Calculated properties

WSSe, sheet, +0.8% biaxial strain in its plane by DFT-PBEsol -> conduction-band effective mass 0.36 m₀
Y3Sc2InN6 (space group P2/m), -1.5% uniaxial strain along [100] by DFT-PBE -> conduction-band effective mass 0.26 m₀
TlAlF4 (space group I4/mcm), +0.75% biaxial strain in the (110) plane by PW91 -> conduction-band effective mass 0.54 m₀
Sn2GeSiO8 (space group Pmmm) by mBJ -> conduction-band effective mass 0.31 m₀
ScInSi2O7 (space group C2) by DFT (LDA) -> conduction-band effective mass 0.53 m₀
Si5GeN8 (space group Pm), -0.75% uniaxial strain along [100] by DFT-PBEsol -> conduction-band effective mass 0.47 m₀
ScB7N8 (space group Cm), +2% uniaxial strain along [010] by DFT (LDA) -> conduction-band effective mass 1.10 m₀
polar orthorhombic ZrO2, +2% biaxial strain in the (100) plane by DFT-PBE -> conduction-band effective mass 1.73 m₀
LiMg6GaO8 (space group P4/mmm), -1% uniaxial strain along [110] by DFT-PBE -> conduction-band effective mass 0.43 m₀
strontium bismuth tantalum oxide Sr2BiTaO6 (space group Pmm2) by rev-vdW-DF2 (remark: doubtful) -> conduction-band effective mass 3.01 m₀
scheelite-type NaReO4, +3.6% biaxial strain in the (001) plane, other dimensions held by WC -> conduction-band effective mass 3.38 m₀
SiO2 (space group Cc) by PBEsol+D3(BJ) -> conduction-band effective mass 0.68 m₀ [experimental value: SiO2 (amorphous): electron mass 0.5 m_e (film, tunnelling effective mass, thermally grown thin oxide, Fowler-Nordheim tunnelling)]
CdAl4O7 (space group C2/c), -1.2% uniaxial strain along [100] by DFT-r2SCAN -> conduction-band effective mass 0.42 m₀
InGaSeS (space group P3m1), at 4 GPa by PBE+D3(BJ) -> conduction-band effective mass 0.12 m₀
cubic KBH4 (space group F-43m) by DFT-r2SCAN -> conduction-band effective mass 0.65 m₀
ordered GaTe0.5Se0.5 (space group P3m1) by r2SCAN+D3(BJ) -> conduction-band effective mass 0.14 m₀